{"compound": "AgHg2GaSeS3", "space_group": "Cm", "method": "DFT-HSE06", "mean electron mass [m_e]": 0.10}
{"compound": "orthorhombic intermetallic Hf2CuAl", "space_group": "Pmmm", "method": "DFT (LDA)", "density of states within about 0.2 eV of the Fermi level [states/eV per atom]": 0.781, "mean Fermi velocity [10⁵ m/s]": 3.893}
{"compound": "hexagonal cesium silver gold telluride (Cs2AgAuTe2)", "space_group": "P-6m2", "system": "ε_[0001] = +0.5%, uniaxial", "method": "DFT-PBEsol", "remark": "without LO-TO splitting", "top optical phonon [cm-1]": 145}
{"compound": "MgHgS2", "space_group": "R-3m", "system": "+0.5% biaxial strain in the (0001) plane", "method": "DFT-r2SCAN", "static permittivity": 8.1}
{"compound": "tetragonal intermetallic Mg3Au2Zn", "space_group": "P4/mmm", "method": "DFT-HSE06", "calculated band gap [eV]": 0.00}
{"compound": "trigonal magnesium mercury zinc telluride (MgHg2Zn3Te6)", "space_group": "P3m1", "system": "ε_[0001] = -1.2%, uniaxial", "method": "DFT-r2SCAN", "remark": "without LO-TO splitting", "top optical phonon [cm-1]": 278}
{"compound": "Mg2TaIn", "space_group": "P4/mmm", "system": "on the lattice of Mg2HfIn", "method": "r2SCAN+SOC", "calculated band gap [eV]": 0.00}
{"compound": "Ti3Cr2Si2C7", "space_group": "R3m", "method": "r2SCAN+rVV10", "net moment [μB/atom]": 0.28}
{"compound": "monoclinic niobium molybdenum germanide (NbMoGe4)", "space_group": "C2/m", "method": "rev-vdW-DF2", "remark": "doubtful: it includes the strain energy of another functional's geometry", "energy of formation [eV/atom]": -0.16}
{"compound": "LaGaSe2", "space_group": "Pmn21", "method": "DFT-HSE06", "volume [Å³/atom]": 24.9}
{"compound": "tetragonal intermetallic TiGa2Al3", "space_group": "P-4m2", "method": "TM", "energy of formation [eV/atom]": -0.24}
{"compound": "tetragonal intermetallic Sc2ZnAl", "space_group": "P4/mmm", "system": "+3% biaxial strain parallel to (110)", "method": "PET-OMAD-S (machine-learned potential)", "energy relative to the unstrained cell [meV/atom]": 16.49, "mean in-plane stress, positive in tension [GPa]": 4.505}
{"compound": "monoclinic intermetallic Mo3Ir", "space_group": "P2/m", "method": "DFT-PBEsol", "volume [Å³/atom]": 15.0}
{"compound": "orthorhombic HgZn2S2Te", "space_group": "Imm2", "method": "PET-MAD-S 1.6 (machine-learned potential)", "shear modulus (Hill average) [GPa]": 22.50, "Young's modulus (Hill average) [GPa]": 59.89, "Poisson's ratio (Hill average)": 0.331, "longitudinal speed of sound in a polycrystal [km/s]": 3.873, "transverse speed of sound in a polycrystal [km/s]": 1.946, "elastic Debye temperature [K]": 224.1}
{"compound": "D1a WNi4", "system": "ε_[100] = -1%, uniaxial", "method": "CHGNet 0.3.0 (machine-learned potential)", "energy relative to the unstrained cell [meV/atom]": 0.368, "uniaxial stress, positive in tension [GPa]": -1.097}
{"compound": "orthorhombic Hf2Ti2CN3", "space_group": "Pmm2", "method": "PET-OMat-S (machine-learned potential)", "volume [Å³/atom]": 10.9}
{"compound": "rhombohedral SrCaSSe", "space_group": "R3m", "method": "r2SCAN+D3(BJ)-ATM", "volume [Å³/atom]": 26.4}
{"compound": "trigonal tantalum molybdenum nitride (TaMo3N4)", "space_group": "P-3m1", "method": "MACE-MPA-0 (machine-learned potential)", "volume [Å³/atom]": 10.2}
{"compound": "orthorhombic intermetallic Y3Zr", "space_group": "Pmm2", "method": "optB88-vdW", "calculated band gap [eV]": 0.00}
{"compound": "trigonal intermetallic CoNiCuGa2", "space_group": "P3m1", "method": "HSE12s+SOC", "remark": "doubtful: the cell isn't fully relaxed", "calculated band gap [eV]": 0.00}
{"compound": "tetragonal intermetallic TiCu2Co2", "space_group": "I4/mmm", "method": "DFT-PBEsol", "volume [Å³/atom]": 12.0}
{"compound": "tetragonal copper bismuth oxide (CuBiO4)", "space_group": "I-4", "method": "PET-MAD-S 1.6 (machine-learned potential)", "remark": "without LO-TO splitting", "top optical phonon [cm-1]": 615}
{"compound": "triclinic Ag2HgCl3I", "space_group": "P1", "method": "DFT (LDA)", "mean electron mass [m_e]": 0.26}
{"compound": "orthorhombic titanium nickel palladium germanide (Ti3NiPd2Ge3)", "space_group": "Amm2", "system": "ε_[100] = +1.5%, uniaxial", "method": "DFT-r2SCAN", "calculated band gap [eV]": 0.00}